Computed values

Q: What does GGA-PBEsol give for the (11-20) surface of Ga2NAs (P3m1, trigonal) (3.6 Å thin film)?
A: The surface energy γ is 0.18 J m-2.

Task: estimate the GGA-PBE result for the (11-20) surface of RhCo (P-6m2, hexagonal) (5.3 Å thin film).
Answer: surface energy γ 2.33 J m-2

Q: What does RPBE give for the (11-20) surface of CoCu (P-6m2) (7.4 Å film) (remark: doubtful: it includes the strain energy of another functional's geometry)?
A: The surface energy γ is 1.67 J m-2.

Task: estimate the r²SCAN result for the (010) surface of Zn5S2Se2Te (Imm2, orthorhombic) (8.0 Å thin film) (remark: doubtful: it includes the strain energy of another functional's geometry).
Answer: surface energy γ 0.40 J m-2

Q: What does GGA-PBE give for the (11-20) surface of LiPd (P-6m2, hexagonal) (5.5 Å thin film) (remark: doubtful: it includes the strain energy of another functional's geometry)?
A: The surface energy γ is 1.13 J m-2.

Q: What does PET-OMat-S (machine-learned potential) give for the (10-10) surface of Li5In4 (P-3m1, trigonal) (8.2 Å thin film) (remark: doubtful: the cells may differ in a second way, such as a distortion that only some of them made, so their differences needn't come from the stated change)?
A: The surface energy γ is 0.52 J m-2.

Q: What does GGA-PBE give for the (010) surface of ZrSiC2 (Pmc21, orthorhombic) (18.7 Å thin film)?
A: The surface energy γ is 1.84 J m-2.

Task: estimate the LDA result for the (110) surface of B2 CoSi (7.8 Å thin film) (remark: doubtful: it includes the strain energy of another functional's geometry).
Answer: surface energy γ 1.26 J m-2